First-principles data

amorphous SiO2 with 4.1 Si-CH3 per nm², band of the symmetric Si-C stretch of CH3 bonded to Si (one mode per cell), computational cell 1.5 nm² in area
functional: r2SCAN+rVV10
remark: not checked against measurements; one small patch, and a learned potential made the glass; less sure, as it couples to atoms that were held
infrared intensity (per cell, field normal to the surface): 2.0 km/mol

Ge dangling bond bonded to two Si atoms and one Ge atom near the interface between SiO2 and fully relaxed Si0.5Ge0.5(001), 0.5 Å into the Si0.5Ge0.5 from interface 2, total charge 0, reaction: Ge-H + H2O → Ge-OH + H2
functional: r2SCAN+rVV10
remark: one path at one site in one model; the products have a lower arrangement; not checked against measurements
reverse barrier: 1.06 eV
reaction energy (final less initial state): 1.12 eV

rhombohedral lanthanum aluminium oxide, interstitial ruthenium diffusion, path: the lowest for long-range travel, charge +1
functional: HSE06 hybrid DFT
remark: rough, as the host's stress is far from linear; a rival form or path lies close; the supercell may bias an open shell's anisotropy; an unconfirmed saddle; depends on the cell's size; not checked against measurements
slope of the migration barrier with tensile biaxial strain in the (001) plane: 29 meV/%
slope of the migration barrier with tensile strain under uniaxial stress along [100] (minimum over orientations): -86 meV/%
slope of the migration barrier with tensile strain under uniaxial stress along [100] (maximum over orientations): 158 meV/%

reaction Ni(CH2CHCH2)(Cp)* → Ni(CH2CHCH)(Cp)* + H* on Ni-terminated δ-Ni2Si(100) (axes b < a < c) precovered with 1.9 CH2CHCH2 per nm², slab area 1.05 × 10⁻¹⁴ cm² per cell
functional: r2SCAN+rVV10//rev-vdW-DF2
remark: the same calculation in rev-vdW-DF2 missed its lab check on clean surfaces' barriers; the layer rearranges into a higher form than its reference, and a lower one may exist; it binds differently on the clean surface
energy of the transition state less that on the clean surface, both relative to the gas: 1.59 eV

bixbyite In2O3 (Ia-3), Ga on In's site next to N on O's site, charge +3, spin 1, on the In site with 6 O at a mean 2.19 Å, about C1 symmetry, nucleus: In with 5 O at 2.09 to 2.17 Å, 2.87 Å from the atom with the most spin
functional: HSE06 hybrid DFT
remark: the ground state is unsure
quadrupole coupling eQVzz/h of ¹¹⁵In: 237 MHz
field-gradient asymmetry η: 0.23
net spin on the atom (in its Voronoi cell): 0.009 electrons
net s spin on the atom (in its PAW sphere): -0.001 electrons
net p spin on the atom (in its PAW sphere): 0.001 electrons
net d spin on the atom (in its PAW sphere): 0.004 electrons

gaseous AlH(AsH3), name: (arsine)hydridoaluminium
functional: CCSD(T)//ωB97X-D3(BJ)
remark: not checked against measurements; the neutral has a lower form; this method's vertical and adiabatic electronic energies are in an impossible order, so at least one is poor
adiabatic electron affinity (the anion is rearranged): 2.20 eV

θ-aluminum(III) oxide (C2/m), complex formed by an aluminum vacancy and a hafnium atom occupying an aluminum lattice site, charge -1, spin 1/2, on the Al site with 4 O at a mean 1.77 Å and the Al site with 6 O at a mean 1.93 Å, about Cs symmetry, nucleus: Al with 4 O at 1.75 to 1.80 Å, 3.13 Å from the atom with the most spin, mean of 2 alike
functional: r2SCAN on HSE06 geometries
quadrupole coupling eQVzz/h of ²⁷Al: 5.44 MHz
net spin on the atom (in its Voronoi cell): -0.001 electrons

hydroxylated monoclinic (-111) HfO2 with surface densities of 2.3 × 10¹⁴ cm⁻² terminal OH, 2.3 × 10¹⁴ cm⁻² bridging OH and 2.3 × 10¹⁴ cm⁻² H2O, O atom (in C4H10AlO; bonded to C and Al, and to Hf of the surface) of the adsorbed product of the step O-H* + AlMe2(OiPr) → O-AlMe(OiPr)* + CH4, surface coverage 0.76 nm⁻²
functional: HSE06 ΔSCF on r2SCAN+rVV10 geometries
remark: not checked against measurements; the product may have lower forms
core-level O 1s binding-energy shift (relative to O bonded to C and Al in gaseous AlMe2(OiPr)): -0.22 eV

O vacancy in the near-interface region of SiO2 on polar-face 4H-SiC, 3.5 Å into the amorphous SiO2 from interface 1, the Si face, (0001), of 4H-SiC against SiO2, total charge 0, reaction: Si-Si + HF → Si-F + H-Si
functional: HSE06 hybrid DFT
remark: one path at one site in one model; only one step of a longer route, starting from an intermediate; not checked against measurements
forward barrier: 0.83 eV
reverse barrier: 3.39 eV
reaction energy (final less initial state): -2.56 eV

a shorted capacitor of tetragonal (P4mm) PbZr0.5Ti0.5O3 (001) between V(001) electrodes, 17 cation planes thick, ending in PbO, ordered alloy, bcc V strained to fit the film, single domain
functional: spin-polarized r2SCAN+rVV10 on geometries relaxed without spin
remark: the same calculation in r2SCAN+rVV10 missed its lab check; the electrode is strained by up to 5.3%; an interface reacted; includes any change in the interface's bonding
change in the electron barrier on polarization switching (pointing away from the electrode minus toward it): 0.40 eV

amorphous In-Ga-Zn-O (In:Ga:Zn = 4:1:1), In atom (bonded to 5 O; to 6 O without the defect; 2.16 Å from the defect) at an O vacancy holding one H (charge -1; as H on metal; the missing O was bonded to 2 In, 1 Ga and 1 Zn; nearest metals Zn at 2.0 Å, In at 2.2 Å, In at 2.3 Å, Ga at 2.5 Å and Ga at 3.3 Å)
functional: r2SCAN meta-GGA
remark: not checked against measurements; a learned potential made the glass; it may ionize in a larger cell; metals trap two of the electrons, and in HSE06 such forms are almost never as stable as charge +1; without the cell's charged background, about 0.2 eV higher per unit of positive charge; with the core hole its sign may differ
initial-state In 1s binding-energy shift (relative to its element's mean in the defect-free film): 0.35 eV
initial-state In 1s binding-energy shift (relative to the same atom without the defect): 0.30 eV

wurtzite gallium mononitride, complex formed by a gallium vacancy and a manganese atom occupying a gallium lattice site, ground-state configuration in each charge state
functional: HSE06 hybrid DFT
remark: the spin is unsure; not checked against measurements
transition level above valence band (+1/0): 0.99 eV
pressure coefficient of the transition level's height above the valence band (+1/0): 10 meV/GPa
pressure coefficient of the transition level's depth below the conduction band (+1/0): 28 meV/GPa

monoclinic HfO2(010) between TiN(001) electrodes, Ti atom (bonded to 5 N at 2.06 to 2.12 Å; 2.2 Å from the defect's centre; 2.1 Å into the electrode from the electrode's outer plane) at an N vacancy (4.2 Å into the electrode from the electrode's outer plane) in a stack
functional: LAK ΔSCF on r2SCAN geometries
remark: atoms' shifts narrowly missed their lab check; one small model of the interface; the stack has a lower, rebuilt form
core-level Ti 2p3/2 binding energy (from the Fermi level, calibrated to one measured line): 454.60 eV
core-level Ti 2p binding-energy shift (relative to the mean line inside the electrode without the defect): -0.37 eV

alpha-quartz GeO2 (P3121), Y on Ge's site next to interstitial H, charge 0
functional: r2SCAN meta-GGA
Bader charge of Ge (mean over 2 atoms 4.1 Å from the defect's centre): 2.51 e
Bader charge of Ge (one atom 4.2 Å from the defect's centre): 2.48 e
Bader charge of O (one atom 4.2 Å from the defect's centre): -1.27 e

elemental ruthenium (Ru) (P6_3/mmc), (0001) cleavage through a layer of substitutional Os on Ru sites, Os coverage 3.95 atoms nm⁻² or 1 per 4 primitive 1×1 cells, no net cell charge, cleavage through a 2.13 Å interlayer gap
functional: r2SCAN+rVV10 on r2SCAN geometries
remark: the same calculation in r2SCAN missed its lab check
change in the relaxed work of separation per Os atom (its segregation energy from the crystal to the new surface, negative if it embrittles): 0.16 eV
relative change in the relaxed work of separation (from the pure crystal's): 1.6 %

reaction TaH3Cp2(g) + 3 SiH2Cl2(g) → TaSi2(s) + SiCl2(g) + 5 C2H2(g) + 5/2 H2(g) + 4 HCl(g)
functional: RPBE//rev-vdW-DF2
remark: this method missed its lab check, putting depositions too far uphill
electronic reaction energy: 13.20 eV
reaction free energy with each gas at 1 bar (200 °C): 6.55 eV
reaction free energy with each gas at 1 bar (300 °C): 5.31 eV
reaction free energy with each gas at 1 bar (400 °C): 4.05 eV

surface reaction Ni(CO)4_ads → Ni(CO)3_ads + CO_ads on NiAl(100), Al termination
functional: harmonic transition-state theory on optB88-vdW//rev-vdW-DF2
remark: the same calculation in rev-vdW-DF2 missed its lab check on barriers; it probably has a faster way to split; no saddle, as the path falls straight to the products
log10 of the forward rate constant in s⁻¹ (200 °C): 13.0
log10 of the forward rate constant in s⁻¹ (300 °C): 13.1
log10 of the forward rate constant in s⁻¹ (400 °C): 13.1
log10 of the backward rate constant in s⁻¹ (300 °C, per site at unit coverages): 3.3
log10 of the reaction probability per collision from the gas (300 °C): 0.0

4H-carborundum (P6_3mc), complex formed by a fluorine atom occupying a carbon lattice site and a boron atom occupying a silicon lattice site, 4H polytype, charge +1, spin 1/2, on the hexagonal site of Si and the quasi-cubic site of C, about C1 symmetry, nucleus: Si with 3 C at 1.84 to 1.85 Å, with the most spin
functional: r2SCAN on HSE06 geometries
remark: this charge is never the stable one
net spin on the atom (in its Voronoi cell): 0.419 electrons

F_O defect in a-Ga-Zn-O (Ga/Zn = 1/2), O site, pre-defect bonds 1.89/1.95 Å to Ga and 2.09/2.15 Å to Zn, EF = EC, vs. ½F2 and ½O2
functional: HISS
remark: a learned potential made the glass; not checked against measurements; one site in one model; may include the glass's own relaxation
formation energy (charge +1): 0.21 eV
formation energy (charge -1): -0.17 eV

Ge(110)-H surface (one H on each top Ge atom) at an adsorbed HCl coverage of 0.7 per nm², periodic surface cell, 1.36 nm² in area
functional: rev-vdW-DF2//r2SCAN+rVV10
remark: a rebuilt layer, which a real surface needn't reach; r2SCAN+rVV10 missed its lab check on level shifts
shift of the vacuum level from the unmodified surface (against the potential deep in the slab): 0.25 eV

zinc-blende gallium monoarsenide (F-43m), tantalum interstitial defect, charge +1, spin 1, about C3v symmetry, nucleus: As with 4 Ga at 2.38 to 2.46 Å, 5.08 Å from the atom with the most spin, mean of 3 alike
functional: DD-PBE0 on HSE06 geometries
remark: the isotropic part lacks core polarization
isotropic ⁷⁵As hyperfine coupling a: 23.2 MHz
axial ⁷⁵As hyperfine coupling b (A∥ = a + 2b): 1.47 MHz

[Ru(C5H7O2)(OH)3(H2O)](aq), octahedral, triplet, ligand bound by 2 carbonyl O; ligand, in any protonation state: acetylacetonate
functional: B3LYP-D4/C-PCM with no outer waters
shortest bond length from Ru to the ligand's carbonyl O: 1.991 Å
longest bond length from Ru to the ligand's carbonyl O: 2.044 Å
bond length from Ru to hydroxide: 1.944 Å
bond length from Ru to water: 2.122 Å

a-In-Zn-O (cation ratio In:Zn = 1:1), In atom (bonded to 6 O; 3.35 Å from the defect) at an O vacancy with one H 2.2 Å away (charge -1; as H on metal; the missing O was bonded to 2 In and 1 Zn; the metals nearest to the vacant site are In at 1.6 Å, In at 1.8 Å, Zn at 2.3 Å, In at 3.2 Å and In at 3.3 Å)
functional: r2SCAN meta-GGA
remark: such values missed their lab check, which had only other elements; a learned potential made the glass; the structure isn't a minimum in HSE06; it may ionize in a larger cell; metals trap two of the electrons, and in HSE06 such forms are almost never as stable as charge +1
quadrupole coupling C_Q of ¹¹⁵In: -164 MHz
field-gradient asymmetry η: 0.71

XeF2 on CH3-terminated Si(111), all top-layer Si dangling bonds capped by CH3, coverage 0.87 per nm², reacted: split into Xe (unbound), CH3F (with CH3 from the surface, unbound) and F (on Si), 2 Xe-F bonds opened
functional: r2SCAN+rVV10
remark: not checked against measurements; other products may be lower
reactive adsorption energy from the gas (negative if exothermic): -4.73 eV

the gas-phase oxidative addition Mo(C6H6)(CO)2 + CH3CH2I → Mo(C2H5)(C6H6)I(CO)2
functional: PBE0-D3(BJ)//ωB97X-D3(BJ)
remark: the same calculation in ωB97M-V missed its lab check on activation energies; backside and radical paths weren't searched
activation enthalpy at 298 K (from separated reactants, singlet path): 8.8 kJ/mol

tetragonal (P42/nmc) HfO2 with Mg on 3.12% of the cation sites and Mo on 3.12% of the cation sites, stress-free, one quasi-random Hf30MgMoO64 cell
functional: r2SCAN+rVV10
effective coordination number of Mg: 5.6
mean bond length of Mg: 2.127 Å
effective coordination number of Hf: 6.6
mean bond length of Hf: 2.133 Å
effective coordination number of Mo: 4.0
mean bond length of Mo: 1.800 Å

wurtzite aluminium nitride, complex formed by a zinc atom occupying an aluminum lattice site and a beryllium atom occupying an aluminum lattice site, ground-state configuration in each charge state
functional: DD-r2SCAN
remark: the spin is unsure; not checked against measurements
transition level above valence band (0/-1): 1.36 eV
pressure coefficient of the transition level's height above the valence band (0/-1): -14 meV/GPa
pressure coefficient of the transition level's depth below the conduction band (0/-1): 58 meV/GPa

amorphous In-Ga-Zn-O (In:Ga:Zn = 5:1:3), O atom (bonded to 3 In; 2.68 Å from the defect) at an O vacancy (charge +2; the missing O was bonded to 2 In and 2 Zn; nearest metals In at 2.1 Å, Zn at 2.4 Å, In at 2.6 Å, Zn at 2.8 Å and Zn at 2.8 Å)
functional: r2SCAN meta-GGA
remark: not checked against measurements; a learned potential made the glass; includes a lasting rearrangement of the glass; without the cell's charged background, about 0.2 eV higher per unit of positive charge; with the core hole its sign may differ
initial-state O 1s binding-energy shift (relative to its element's mean in the defect-free film): -0.41 eV
initial-state O 1s binding-energy shift (relative to the same atom without the defect): 0.17 eV

the reaction CH2CNH* → CHCNH* + H* on Pt(111)
functional: optB88-vdW//rev-vdW-DF2
remark: not checked against measurements
reaction energy (each species adsorbed separately): 0.07 eV

hybrid organosilica glass (SiCOH) with CH2 substituted for one in four bridging oxygens (simulation cell Si32C16O48H32), reaction Si-C + HBr → Si-Br + H-C of one molecule with one Si-C bond, scission of one 1.87 Å bond chosen for its low-lying transition state, with 2 O and 2 C around the attacked silicon and 2 H and 2 Si around the leaving carbon, whose other bonds lie 108°, 108° and 120° from it
functional: transition-state theory on r2SCAN+rVV10
remark: not checked against measurements; the glass is a bond-switching model; may be several orders of magnitude too high; rough, as the saddle's unstable mode wasn't resolved; no tunnelling or back reaction
log10 of the rate constant in s⁻¹ (once the molecule is beside the bond, 25 °C): -7.6
log10 of the rate per bond in s⁻¹ (in equilibrium with the gas at 1 bar, 25 °C): -12.8

grain-boundary Sb in bcc Mo, S3 (111)[1-10] symmetric tilt boundary, ground-state solute position, one solute per 0.69 nm² of boundary
functional: r2SCAN meta-GGA
shortest Sb-Mo distance from the solute: 2.84 Å
Bader charge of the Sb solute: -0.44 e
Voronoi volume of the Sb solute: 19.1 Å³

the reaction (MeCp)* → cyclo[C(CH2)CHCHCHCH]* + H* on Si-terminated ZrSi2(021) (axes c < a < b)
functional: rev-vdW-DF2
C-H distance in the transition state (breaking bond): 1.68 Å
magnitude of the transition state's imaginary frequency (rigid slab): 730 cm-1
net Bader charge on the adsorbate in the transition state: -1.22 e
zero-point correction to the forward barrier: -0.16 eV